Computed values

Crystal; Symmetry; Case; Method; Remark; Calculated band gap [eV]
Hg2STe; P3m1; +1% (0001) biaxial strain; r2SCANh; doubtful: the k-mesh, or the interpolation on it, may be too coarse; 0.25
BaCaO6Ti2; P4/mmm; -; AM05+U; -; 2.39
HfO4Zr; P2_1/m; (001) biaxial strain, ε∥ = +1.6%, ε⊥ = 0; DFT-PBEsol; -; 4.17
CdHgBe2S4; P3m1; +0.75% uniaxial strain along [0001]; HSE06@PBE; -; 1.81